When TiCl4 adsorbed on a full inhibitor layer of aniline (bound by aniline → C6H6N* + ½ H2; 1.9 per nm²), less one molecule per cell, on clean Ru(0001) surface (1.57 nm² periodic slab model) is calculated with rev-vdW-DF2//r²SCAN+rVV10 (remark: not checked against measurements), the molecular E<sub>ads</sub>, negative for exothermic adsorption is -2.90 eV.
We ran ωB97M(2)//PBE0-D3(BJ) on the gas-phase reaction B(allyl)Me2 → BMe2 + allyl (remark: not checked against measurements) and found that its bond dissociation enthalpy, ΔH_298 is 371.3 kJ/mol.
We ran PBE0-D3(BJ)//ωB97X-D3(BJ) on the P(OH)<sub>2</sub> + O⁺ + 2e⁻ channel in the electron ionization of gas-phase PO(OH)<sub>2</sub> (remark: not checked against measurements) and found that its minimum energy thermochemically required for the reaction at 0 K is 19.17 eV.
When the gas-phase dissociative ionization e⁻ + InMe3(PMe3) → InMe2(PMe3)⁺ + CH3 + 2 e⁻ is calculated with r²SCAN-D4//ωB97X-D3(BJ) (remark: not checked against measurements), the minimum energy thermochemically required for the reaction at 0 K is 7.34 eV.
When the gas-phase ion-pair formation e⁻ + GaCl2(OiPr) → GaCl(OiPr)⁺ + Cl⁻ + e⁻ is calculated with B2GP-PLYP-D3(BJ)//ωB97X-D3(BJ) (remark: not checked against measurements), the minimum energy thermochemically required for the reaction at 0 K is 8.10 eV.
We ran r²SCAN+rVV10 on (0001)-oriented wurtzite AlN between short-circuited (110)-oriented MoSi<sub>2</sub> electrodes (8 cation planes thick, tetragonal MoSi2 strained to fit the film, abrupt single-domain model) (remark: not checked against measurements) and found that its lower principal value of the electrode's lattice-mismatch strain when fitted to the film (positive if stretched) is 2.8 % and its higher principal epitaxial strain of the electrode on the film (tensile positive) is 3.1 %.
When SOCl<sub>2</sub> on the bare iridium (111) surface (coverage 0.98 per nm², reacted: split into SO (on Ir) and 2 × Cl (on Ir), 2 S-Cl bonds opened) is calculated with rev-vdW-DF2, the closest bonding distance of adsorbate S to surface Ir is 2.30 Å.
When SiH<sub>3</sub>N(CH<sub>3</sub>)<sub>2</sub>(a) → N(CH<sub>3</sub>)<sub>2</sub>(a) + SiH<sub>3</sub>(a) on the molybdenum (321) surface is calculated with rev-vdW-DF2 (remark: this method missed its lab check; it probably has a faster way to split), the E<sub>TS</sub> − E<sub>IS</sub>, with the adsorbed reactant as initial state is 0.21 eV and the transition-state energy relative to the gas-phase reactant is -2.77 eV.
We ran DFT-r2SCAN on an O atom (bonded to 2 In, 1 Ga and 1 Zn; 3.31 Å from the defect) at interstitial H (charge -1; as H on metal; nearest metals Zn at 1.6 Å, In at 1.8 Å, In at 3.4 Å, In at 3.4 Å and Zn at 3.4 Å) in InGaZnO<sub>4</sub> quenched into the amorphous state at 3 K ps⁻¹ (remark: such values missed their lab check; a learned potential made the glass; usually not the lowest form at this charge; includes a lasting rearrangement of the glass) and found that its ¹⁷O quadrupole coupling constant (C_Q) is -1.14 MHz and its quadrupolar asymmetry is 0.51.
When the breaking of the Si–Cl bond in SiCl<sub>3</sub>-Cl by aqueous OH⁻ (associative pathway, 3 additional explicit waters, etchant concentration 1 mol/L) is calculated with ωB97M-V/SMD//B3LYP-D4 (remark: this method missed its lab check; the change with temperature is unreliable), the activation free energy at 80 °C (largest rise from the reactants or any earlier minimum) is 61.1 kJ/mol and the base-10 logarithm of the per-bond Eyring rate in s⁻¹ at 80 °C and an etchant concentration of 1 mol L⁻¹ is 3.8.
When CH adlayer on the N/Ti-terminated TiN(100) surface (periodic surface cell of 1.07 square nanometres) is calculated with rev-vdW-DF2 (remark: not checked against measurements), the integral formation energy per adsorbate at 0.9 nm⁻², CH<sub>4</sub>(g)/H<sub>2</sub>(g) references is 2.41 eV, the integral formation energy per adsorbate at 3.7 nm⁻², CH<sub>4</sub>(g)/H<sub>2</sub>(g) references is 2.38 eV, the integral formation energy per adsorbate at 5.6 nm⁻², CH<sub>4</sub>(g)/H<sub>2</sub>(g) references is 2.39 eV, the integral formation energy per adsorbate at 7.5 nm⁻², CH<sub>4</sub>(g)/H<sub>2</sub>(g) references is 2.40 eV, the integral formation energy per adsorbate at 9.3 nm⁻², CH<sub>4</sub>(g)/H<sub>2</sub>(g) references is 2.44 eV and the integral formation energy per adsorbate at 11.2 nm⁻², CH<sub>4</sub>(g)/H<sub>2</sub>(g) references is 2.46 eV.
We ran ωB97M-V//ωB97X-D3(BJ) on the gas-phase dissociation Mo(NtBu)2(NMe2)2⁺ → Mo(NtBu)(NMe2)2⁺ + NtBu (remark: not checked against measurements) and found that its D(0 K) is 3.47 eV.
When Ti3O (P-31c) (r2SCAN structure) is calculated with DFT-HSE06, the a-axis ρ₀λ figure of merit in the constant-mean-free-path approximation is 66.8 ×10⁻¹⁶ Ω m², the ρλ along the c axis at constant λ is 30.3 ×10⁻¹⁶ Ω m² and the resistivity times electron mean free path (same λ for all states, from the directional mean of the conductivity) is 47.7 ×10⁻¹⁶ Ω m².
We ran ωB97M-V//ωB97X-D3(BJ) on the gas-phase dissociative ionization e⁻ + iPrCpH → C8H11⁺ (SMILES C[C](C)C1=CC=CC1) + H + 2 e⁻ (parent molecule: 1-isopropylcyclopentadiene) and found that its minimum energy thermochemically required for the reaction at 0 K is 9.55 eV.
When the etch step (*O)SiF3 + HF(g) → *OH + SiF4(g) (HF breaking the last Si-O back bond; once the site has reacted with 1 HF) on amorphous SiO<sub>2</sub> with 4.1 × 10¹⁴ F atoms/cm² (at the Si atom initially coordinated to three F at 1.56, 1.57 and 1.57 Å and one O at 1.61 Å, breaking the 1.61 Å bond, 1.45 nm² supercell) is calculated with r²SCAN+rVV10 (remark: one patch of a glass that a learned potential made; one site of one small amorphous model; the surface is metastable, as it has a lower form), the vibrational zero-point correction to ΔE‡ with respect to the pre-reaction adsorption complex is -0.05 eV, the vibrational zero-point correction to the saddle-point energy relative to the infinitely separated reactants is 0.01 eV, the ZPE correction to the reactant adsorption energy is 0.05 eV and the zero-point energy correction to the reaction energy from separated reactants to separated products is 0.07 eV.
We ran r²SCAN with HSE06 band edges on carbon on the oxygen site in ordered PbZr<sub>0.5</sub>Ti<sub>0.5</sub>O<sub>3</sub> (R3m, no. 160) (9b lattice site, coordination shell of 1 zirconium, 1 titanium and 1 lead atoms, mean distance 2.19 Å, atoms exchanged with pure elemental reservoirs) (remark: an unsure finite-size correction; not checked against measurements) and found that its formation energy with the Fermi level at midgap is 5.28 eV and its equilibrium charge state for a mid-gap Fermi level is 6 e.
We ran DFT-r2SCAN on SrTiO3 (Pm-3m) (cubic perovskite structure, in tension along [111], other stresses relaxed) (remark: in r2SCAN the structure is unstable, or nearly so, even before it's strained; run without spin, though a magnetic state lies lower at the highest stress) and found that its true stress at 15% elongation is 35.1 GPa, its true stress at 17.5% elongation is 39.3 GPa, its true stress at 20% elongation is 43.0 GPa, its true stress at 22.5% elongation is 46.4 GPa, its true stress at 25% elongation is 49.4 GPa and its true stress at 27.5% elongation is 52.1 GPa.
When the aqueous-phase scission of the Si-C linkage by F⁻ in the SiF<sub>3</sub>-CH<sub>3</sub> cluster representing a low-κ organosilicate dielectric (associative pathway, 3 additional explicit waters, etchant concentration 1 mol/L) is calculated with B3LYP-D4/C-PCM (remark: this method missed its lab check), the free energy rise between the two structures that determine the ωB97M-V barrier (25 °C) is 140.1 kJ/mol.
When the gas-phase reaction MnBr3 → MnBr2 + Br is calculated with ωB97M-V//PBE0-D3(BJ), the bond dissociation enthalpy, ΔH_298 is 95.1 kJ/mol, the G(products) − G(reactants) at 298 K and 1 bar is 64 kJ/mol, the G(products) − G(reactants) at 500 K and 1 bar is 42 kJ/mol and the G(products) − G(reactants) at 700 K and 1 bar is 20 kJ/mol.
We ran scalar-relativistic PBE0 on the titanium–silver neutral-atom pair in isolation (lowest-energy state found, classical scattering from the repulsive branch, as a function of c.m. collision energy) (remark: not checked against measurements) and found that its transport cross-section σ<sub>tr</sub> at E = 100 eV is 4.02 Å², its transport cross-section σ<sub>tr</sub> at E = 300 eV is 2.49 Å², its transport cross-section σ<sub>tr</sub> at E = 1000 eV is 1.38 Å² and its transport cross-section σ<sub>tr</sub> at E = 3000 eV is 0.709 Å².
When the magnesium–niobium neutral-atom pair in isolation (lowest state identified, atoms colliding head-on, vs. initial relative kinetic energy) is calculated with scalar-relativistic LDA (remark: not checked against measurements), the classical turning point at 1 eV is 2.035 Å, the classical turning point at 3 eV is 1.857 Å, the classical turning point at 10 eV is 1.568 Å, the classical turning point at 30 eV is 1.285 Å, the classical turning point at 100 eV is 0.986 Å and the classical turning point at 300 eV is 0.717 Å.
We ran r²SCAN-D4//ωB97X-D3(BJ) on the gas-phase ion-pair formation e⁻ + ZnEt(NHtBu) → ZnEt⁻ + NHtBu⁺ (rearranged) + e⁻ (remark: not checked against measurements) and found that its minimum energy thermochemically required for the reaction at 0 K is 7.47 eV.
We ran r²SCAN with HSE06 band edges on selenium on the silicon site in β-MoSi<sub>2</sub> (best-case growth conditions for incorporation, μ_Se = -0.94 eV and μ_Si = -0.49 eV with the elemental standard states as zero) (remark: an unsure finite-size correction; the defect may not keep this charge in a larger cell; not checked against measurements) and found that its E<sub>form</sub> at the VBM (q = -2) is 5.31 eV.
When the reaction WCl2* + H* → WCl* + HCl* on Si-terminated tetragonal WSi2(112) is calculated with harmonic transition-state theory on r²SCAN+rVV10//rev-vdW-DF2 (remark: the same calculation in rev-vdW-DF2 missed its lab check on barriers), the log10 of the forward reaction rate per site in s⁻¹ at unit coverages and 200 °C is -6.8, the log10 of the forward reaction rate per site in s⁻¹ at unit coverages and 300 °C is -3.3, the log10 of the forward reaction rate per site in s⁻¹ at unit coverages and 400 °C is -0.8 and the 300 °C reverse rate constant per site at unit coverages, log10(k/s⁻¹) is 9.7.